- a-InGaZnO4 (cooling rate 270 K/ps), Ga atom (bonded to 4 O at 1.81 to 1.89 Å), defect-free quenched configuration #5: r2SCAN with semicore states (remark: such values missed their lab check; a learned potential made the glass) ⁷¹Ga quadrupole coupling C_Q (eQV_zz/h) -22.2 MHz